First-principles data

compound  symmetry  case  theory  remark  result
amorphous In-Ga-Zn oxide (In:Ga:Zn = 1:3:2)  -  O atom (neighbours Ga at 1.86 Å (which has 5 O), Ga at 1.86 Å (5 O), Ga at 2.05 Å (6 O)), defect-free, quenched sample 5, 1 eV broadening, energy scale calibrated to ZnO's measured peak  LAK with a full core hole on r²SCAN geometries  not checked against measurements; a learned potential made the glass  O K-edge absorption cross section at the 1st of 2 peaks 0.89 Mb; O K-edge XAS intensity at the top of peak 2 of 2 (as a cross section) 0.92 Mb
cubic Y₂O₃  -  Ni_{Y}, on the Y site with 6 O neighbours at a mean 2.28 Å, net spin 1 μB at charge -2 and 0 μB at charge -3, in a metastable form at charge -3  DD-r²SCAN  it has rearranged away from the named sites; the host also self-traps holes; such values missed their lab check  Eem^vert (h⁺ capture, initial q = -3) 5.15 eV
TiBr₄ on the fully Si–H terminated Si(111) surface  -  coverage 0.87 per nm², intact  ωB97M-V//r²SCAN+rVV10  not checked against measurements  adsorbate binding energy Eb (more negative = stronger binding) -0.45 eV
hydroxylated α-Al2O3(0001), with 15.3 bridging OH per nm²  -  band of the bend of OH bonded to two Al (one mode per cell) at the reacting site before the step O-MoCl4* + H2O → O-MoCl3(OH)* + HCl (earlier: MoCl5 binds at O-H and loses Cl as HCl), 1.4 nm² cell  r²SCAN+rVV10  not checked against measurements  IIR per cell (E ⊥ surface) 6.7 km/mol
wurtzite InN  P6₃mc, #186  Li_{In}  DD-RSH-CAM  this method missed its lab check  most positive stable charge state 2 e; lowest charge state that is stable 0.00 e
a-InGaZnO (In:Ga:Zn = 2:3:1)  -  Ga atom (bonded to 5 O; 3.77 Å from the defect) at interstitial H (charge -1; as H on metal; nearest metals Zn at 1.7 Å, Zn at 2.0 Å, In at 2.4 Å, In at 2.8 Å and Ga at 3.6 Å)  HSE06 on r²SCAN geometries  such values missed their lab check; a learned potential made the glass; usually not the lowest form at this charge; includes a lasting rearrangement of the glass  ⁷¹Ga quadrupole coupling C_Q (eQV_zz/h) -13.4 MHz
polar Pca2₁ phase of ZrO₂ with 3.12 cat.% Ge and 3.12 cat.% Ce  -  stress-free, one quasi-random Zr30GeCeO64 cell, lowest unconstrained path found for polarization reversal in 32 formula units  r²SCAN+rVV10  not checked against measurements  barrier height for polarization switching 13.5 meV per formula unit
an O vacancy in amorphous In-Ta oxide (In:Ta = 5:1)  -  -  HISS  a learned potential made the glass; not checked against measurements; single trapped electrons weren't searched, and may be lower in hybrids; some of its traps are shallow in r2SCAN, and may ionise in a larger cell; at some sites another trap is over 1 eV lower  spread (1σ) of the +2/0 defect transition level over sites 0.64 eV; standard deviation of the (+2/0) charge transition level over sites, after any downhill hop in each charge state 0.66 eV
H⁺ release from aqueous [Fe(C₂H₃O₂)(H₂O)₅]⁺ to form dissolved [Fe(C₂H₃O₂)(OH)(H₂O)₄]  -  ligand, in any protonation state: acetate  r²SCAN-D4/SMD//B3LYP-D4 with 12 explicit outer waters  the same calculation in ωB97M-V/SMD missed its lab check; the method's mean absolute error on like measurements is 2.6 log units; a structure keeps a stray imaginary mode  negative base-10 logarithm of the acid dissociation constant at 25 °C 6.9
zinc-blende GaP  F-43m, #216  Hᵢ–Si_{Ga} pair, charge +1, spin 1/2, about C3v symmetry, nucleus: P with 1 H at 1.62 Å and 3 Ga at 2.34 Å, with the most spin  HSE06 hybrid DFT  this charge is never the stable one; the isotropic part lacks core polarization  ³¹P principal hyperfine coupling constant (smallest in magnitude) 156 MHz; intermediate-magnitude principal value of the ³¹P hyperfine tensor 156 MHz; ³¹P HFC Azz (principal value of largest magnitude) 637 MHz
Cu grain-boundary diffusion in fcc Ir along the Σ5 (210)[001] symmetric tilt boundary  -  -  RPBE  the same calculation in r2SCAN missed its lab check  migration energy of the Cu–vacancy pair on Ir sites along [001] 1.33 eV; migration energy of the Cu–vacancy pair on Ir sites along [1-20] 1.64 eV; Cu interstitial(cy) migration barrier along [001] 1.51 eV; Cu interstitial(cy) migration barrier along [1-20] 2.09 eV
reaction Hf(NH3)CpCl3* → Hf(NH2)CpCl3* + H* on Hf/N-terminated HfN(100)  -  -  optB88-vdW//rev-vdW-DF2  the same calculation in rev-vdW-DF2 missed its lab check; an adsorbate's ring lies on the surface, and has nearly left its metal; the barrier may be far too high, as the path may not begin at the reactant's lowest pose  Ea from the adsorbed reactant 1.95 eV
N(Si)2 dangling-bond defect near the Si(001)/Si₂N₂O interface  -  3.2 Å into the amorphous Si2N2O from interface 2, total charge 0, reaction: N• + H2 → N-H + H  HSE06 hybrid DFT  one path at one site in one model; not checked against measurements  reaction energy for infinitely separated reactants and products -0.60 eV
IrSi (iridium silicide)  Pnma, #62  Ar bound to the Si vacancy, Ar next to 6 Ir and 2 Si  r2SCAN meta-GGA  -  lowest of the three local vibrational mode energies of Ar (host atoms fixed) 24 meV; second-lowest of the three local vibrational mode energies of Ar (host atoms fixed) 27 meV; highest Ar vibrational frequency ħω in the rigid-lattice approximation 27 meV
TaC  Fm-3m  Rh migration by the vacancy mechanism, on C's site, paired with a vacancy of C  PBEsol on r²SCAN geometries  not checked against measurements  solute–vacancy binding energy (positive = attractive) 0.12 eV
GaAs (gallium arsenide)  F-43m, #216  Li_i at the Ga core of the full 60° dislocation, Burgers vector 1/2⟨110⟩, line along ⟨110⟩, glide plane (111), core structure: glide set, with a 5/7 ring and a single period, one defect per 16.0 Å of line  HSE06 on r²SCAN geometries  not checked against measurements; includes the potential of a charged line, which depends on the cell  core-site defect level (+1/-1) above bulk Ev 0.81 eV
reaction Ru(chd)(CO)3* + O* → Ru(CO)3* + cyclo[CH(O)CH2CH2CHCHCH]* on Ru(10-15)  -  chd: 1,3-cyclohexadiene  harmonic transition-state theory on rev-vdW-DF2  this method missed its lab check on barriers; the barrier may be far too high, as the path may not begin at the reactant's lowest pose; only an estimate, as no saddle converged  log10(kf/s⁻¹) at 200 °C, per site at unit coverages -16.7; log10(kf/s⁻¹) at 300 °C, per site at unit coverages -11.2; log10(kf/s⁻¹) at 400 °C, per site at unit coverages -7.4
gas-phase dissociation CoCp(NH3) → CoCp + NH3  -  -  CCSD(T)//ωB97X-D3(BJ)  not checked against measurements; some of this molecule's thresholds have a large triples correction  ΔE_diss(0 K) 1.42 eV
InCl₃/monoclinic HfO₂(-111) adsorption system, bare surface  -  coverage 0.76 per nm², intact  r²SCAN+rVV10  not checked against measurements; counts from the monomer, though the vapour can be largely dimers  adsorbate binding energy Eb (more negative = stronger binding) -3.06 eV
a-In-Ga-O (cation ratio In:Ga = 2:1)  -  O atom (bonded to 1 In and 2 Ga; 2.74 Å from the defect) at interstitial H (charge -1; as H on metal; nearest metals Ga at 1.8 Å, In at 1.9 Å, Ga at 2.5 Å, Ga at 2.9 Å and Ga at 3.1 Å)  HSE06 on r²SCAN geometries  such values missed their lab check; a learned potential made the glass; usually not the lowest form at this charge  ¹⁷O C_Q -5.28 MHz
W-doped MgZnO₂ (Pmc2₁) with 3.12% of the Mg sites replaced by W (6.6×10²⁰ cm⁻³)  -  ordered alloy, periodic array of neutral dopants, at the undoped r2SCAN lattice, site symmetry m  r2SCAN meta-GGA  not checked against measurements; another form is close in energy, and other methods may prefer it  interatomic distance from W averaged over its first nearest neighbors (1NN) 2.020 Å; minimum nearest-neighbor bond length d_min of W 1.941 Å; maximum W–ligand bond length 2.255 Å; W displacement from the substitutional site 0.36 Å; magnetic moment per impurity atom 2.82 μB; average bond length of the replaced host atom before doping 1.964 Å
amorphous Ga₂O₃  -  Ga atom (bonded to 5 O; 2.99 Å from the defect) at an O vacancy with one H 2.9 Å away (charge -1; as H on metal; the missing O was bonded to 3 Ga; the metals nearest to the vacant site are Ga at 1.3 Å, Ga at 1.6 Å, Ga at 2.6 Å, Ga at 3.5 Å and Ga at 3.5 Å)  r2SCAN meta-GGA  such values missed their lab check; a learned potential made the glass; metals trap two of the electrons  ⁷¹Ga quadrupole coupling C_Q (eQV_zz/h) 36.0 MHz; asymmetry parameter η of the electric field gradient tensor 0.38
aqueous-phase scission of the silicon–nitrogen bond in SiF₃-NHCH₃ (a molecular model for SiCN) by the HF₂⁻ ion  -  3 further explicit waters, etchant at 1 mol/L, an alternative to the lowest path found, associative path  r²SCAN-D4/SMD//B3LYP-D4  this method missed its lab check; ωB97M-V's Si-N barriers are far below those from measured etch rates  maximum Gibbs energy rise from the reactants or any minimum to a later transition state at 25 °C 57.2 kJ/mol
α-cristobalite SiO2(101) with 4.9 single silanols per nm²  -  etch step (*NH)SiF3 + HCl(g) → *NH2 + SiClF3(g) (HCl breaking the last Si-N back bond), 1.63 nm² cell  r²SCAN+rVV10  the reference surface relaxed to a lower form  zero-point vibrational energy (ZPVE) correction to the pre-reaction adsorption energy 0.06 eV; ZPE correction to the reaction energy (separated reactants → separated products) 0.12 eV